compound; space group; case; functional; density of states N(E) averaged over approximately EF ± 0.4 eV [states/eV per atom]
CuAl2-type NiTa2; -; -; AM05; 0.937
Ca2Mg9La; C2/m; Cu substituting for Mg (site 3 of 3), 1 in 27; DFT-r2SCAN; 0.615
B2 InRh; -; point defect Ta_Rh, 3.12% Ta; DFT-HSE06; 0.313
Al8CuPtIr2; P422, #89; neutral point defect Va_Ir (next to 8 Al and 2 Pt), 24-atom cell; DFT (LDA); 0.407